DFT results

Compound & Space group & experiment & Theory & Remark & Result \\
\hline
MoCoB3 & Cmcm & - & r2SCAN & - & Mo 4d projected DOS at the Fermi level (states/eV per Mo atom) 0.59; Co 3d projected DOS at the Fermi level (states/eV per Co atom) 0.69; B 2p projected DOS at the Fermi level (states/eV per B atom) 0.11 \\
Sr3Pd4In2 & C2/m & - & r2SCAN & - & bulk elastic modulus 58 GPa \\
YSc2Ir3 & P4/mmm & - & r2SCAN & - & optical dielectric constant (real part, 633 nm) -9.2; ε″(633 nm) 12 \\
Fe2Ni3Al & Cmmm & - & r2SCAN & - & Bader volume averaged over Fe sites 11.1 Å^3; Bader volume averaged over Ni sites 13.6 Å^3; Bader volume averaged over Al sites 5.6 Å^3 \\
PbPtO2 & Imma & - & r2SCAN shifted to the HSE06 gap + SOC & - & n∞ 3.08; optical dielectric constant 9.47; index of refraction at 589 nm 3.41; long-wavelength birefringence 0.090; birefringence at a wavelength of 589 nm 0.598; direct absorption onset at α = 1 μm⁻¹ 0.81 eV \\
SrNi2SnSb & P4/nmm & - & r2SCAN & - & ε″ (interband, 0.5 eV) 42; ε″ (interband, 0.75 eV) 28; ε″ (interband, 1 eV) 23; ε″ (interband, 1.25 eV) 17; ε″ (interband, 1.5 eV) 14; ε″ (interband, 2 eV) 9.7 \\
BiSbTe3 & P2/m & BiSbTe3 (R-3m): hole mass 0.14 m_e (single crystal, cyclotron mass, p-type metallic sample, Shubnikov-de Haas oscillations) & r2SCAN+rVV10 & - & hole effective mass mh* at 5° from [100] 0.13 m0; effective hole mass parallel to b 0.15 m0; hole effective mass at 5° from the normal to the ab plane 0.38 m0 \\
Rb2SnCl2F2 & I4/mmm & - & r2SCAN+rVV10 & - & electron density-of-states effective mass 1.1 m0; effective density of states in the conduction band at 300 K 2.7e+19 cm⁻³; energy offset of the second conduction band from the first 0.00 eV; mh 0.51 m0; valence-band density-of-states effective mass 1.4 m0; 300 K effective density of valence-band states NV 4.2e+19 cm⁻³ \\
NaTl2GaI4 & P2/m & - & r2SCAN+rVV10 & - & ΔE_hull 60 meV per atom; energy of cohesion 2.62 eV/atom; mass per unit volume 5.55 g cm⁻³; formation enthalpy with spin-orbit coupling -0.732 eV/atom \\
Bi2MnTiO6 & Pm & - & r2SCAN+U & - & titanium 3d occupation number per atom 1.9; normalized first moment of the occupied Ti 3d projected density of states about the VBM -3.99 eV; oxygen 2p occupation number per atom 5.0; normalized first moment of the occupied O 2p projected density of states about the VBM -3.39 eV \\
La5Te5S2 & C2/m & - & r2SCAN+rVV10 & - & density of states at the Fermi energy including spin-orbit interaction 0.18 per eV per atom \\
Ba2RhIrIn4 & Amm2 & - & r2SCAN & - & color coordinate L* 76; CIE a* 4; colour coordinate b* 5; C* value in CIELAB color space 6 \\
Ca3Zn4Al7 & C2/m & - & r2SCAN & metallic, and in good metals electrons carry most of the heat & ratio of bulk modulus to shear modulus 1.42; longitudinal sound velocity vL 5.98 km/s; transverse speed of sound 3.60 km/s; mean sound speed 3.99 km/s; Debye temperature (ΘD) 444 K; minimum lattice contribution to the thermal conductivity 1.0 W m⁻¹ K⁻¹ \\
Tl2BiAuCl6 & P1 & - & r2SCAN+rVV10 & - & ΔE_hull 64 meV per atom; energy of cohesion 2.92 eV/atom; mass per unit volume 5.89 g cm⁻³; formation enthalpy with spin-orbit coupling -0.944 eV/atom \\
BaSrYSbO6 & P222 & - & r2SCAN & - & computed Eg (direct) 4.65 eV; computed band-gap energy (incl. SOC) 4.65 eV \\
Hf4Pt3Au & Pm & - & r2SCAN & - & maximum ρλ over the transport axes 32.1 ×10⁻¹⁶ Ω m² \\
Ti6IrGa & Pm-3 & - & r2SCAN & - & ε″ (interband, 3 eV) 13; ε″ (interband, 5 eV) 11 \\
TeSe & I4/mmm & - & r2SCAN+rVV10 & - & ratio of absorption cross-section to particle volume for a small sphere suspended in water at wavelengths of 400 to 700 nm 4.4 μm²/μm³; ratio of absorption cross-section to particle volume for a small sphere suspended in water at wavelengths of 700 to 1350 nm 0.80 μm²/μm³ \\
Mn2Rh & Cmcm & - & r2SCAN & - & maximum ρλ over the transport axes 46.9 ×10⁻¹⁶ Ω m² \\
Y2Ir3Ge & P63/mmc & - & r2SCAN & - & reflectance trough wavelength 610 nm; minimum reflectance of the dip 47 % \\
TiNbCu2Si4 & P4mm & - & r2SCAN & - & bulk elastic modulus 158 GPa \\
Sr4Ca8Mg & C2/m & - & r2SCAN & - & mean atomic volume 45 Å^3/atom \\
Ca8Pt2Au & Cm & - & r2SCAN & - & ħω_p 2.50 eV; rms electron group velocity at EF 3.22 ×10⁵ m/s; λ × ρ0 27.4 ×10⁻¹⁶ Ω m²; lowest free-carrier plasma energy 2.37 eV; maximum plasma frequency 2.66 eV; ρλ product along the best axis 24.3 ×10⁻¹⁶ Ω m² \\
AgRhF6 & P-1 & - & r2SCAN & - & m(Ag) 0.46 μB; m(Rh) 0.69 μB \\
Lu2OsAg & Fm-3m & - & r2SCAN & - & computed band-gap energy (incl. SOC) 0.00 eV \\
ScMgIrSn & F-43m & - & r2SCAN & - & E_form -0.6 eV/atom \\
BaMgSn & P63/mmc & - & r2SCAN & - & E_form -0.6 eV/atom \\
NiPd2Pt3 & C2/c & - & r2SCAN & - & density of states at the Fermi energy including spin-orbit interaction 1.12 per eV per atom \\
ScHf2NiCu2Al3 & Amm2 & - & r2SCAN & metallic, and in good metals electrons carry most of the heat & ratio of bulk modulus to shear modulus 1.88; longitudinal sound velocity vL 5.43 km/s; transverse speed of sound 3.03 km/s; mean sound speed 3.37 km/s; Debye temperature (ΘD) 399 K; minimum lattice contribution to the thermal conductivity 1.0 W m⁻¹ K⁻¹ \\
TlAlThS4 & P21/m & - & r2SCAN+rVV10 & - & ΔE_hull 68 meV per atom; energy of cohesion 5.06 eV/atom; mass per unit volume 5.54 g cm⁻³; formation enthalpy with spin-orbit coupling -1.502 eV/atom \\
BaSr2BiO6 & P21/c & - & r2SCAN & - & oxygen 2p occupation number per atom 5.1; occupied O 2p band centre relative to EF -1.30 eV \\
Y2MnGe4O12 & Cmme & - & r2SCAN+U & - & maximum spin moment within an atomic sphere 4.23 μB; avg. spin splitting (VBM − 1 eV to VBM) 0.009 eV; mean spin splitting ⟨ΔEs⟩ of the empty bands (lowest 1 eV) 0.020 eV; energy by which the best altermagnetic configuration is favored over the best non-altermagnetic one -0.1 meV per magnetic atom \\